Calculated properties

## pre-fluorinated monoclinic ZrO2(-111) (rearranged, F-bearing) that has lost 1.5 O/nm² and gained 2 F in place of each lost atom, surface unit cell of 1.33 nm²
r²SCAN+rVV10 results
remark: a rebuilt layer, which a real surface needn't reach; from a provisional projection
mean back-bond ICOHP before the modification step for surface zirconium that takes up 1 added F (only bonds to fluorine and oxygen that remain intact): -3.78 eV
post-modification mean ICOHP of intact back-bonds to F and O at surface Zr sites with 1 added F: -3.97 eV